Calculated properties

Sillén-type BaBiO2Br (Cmcm) by DFT-HSE06 -> calculated minimum direct energy gap 4.28 eV, calculated band gap in the presence of spin-orbit coupling 3.92 eV, calculated smallest direct gap including spin–orbit coupling (SOC) 3.98 eV
NaTl2HoI6 (R3) by DFT-HSE06 (remark: 4f levels left out) -> calculated minimum direct energy gap 4.11 eV, calculated band gap in the presence of spin-orbit coupling 3.64 eV, calculated smallest direct gap including spin–orbit coupling (SOC) 3.72 eV
Rb₇SmFe₆O₃₄P₈ (P1̄) by DFT-HSE06 (remark: 4f levels left out) -> calculated minimum direct energy gap 3.70 eV
TlNaF₂ (P4/nmm) by DFT-HSE06 -> calculated minimum direct energy gap 4.00 eV, calculated band gap in the presence of spin-orbit coupling 3.80 eV, calculated smallest direct gap including spin–orbit coupling (SOC) 3.82 eV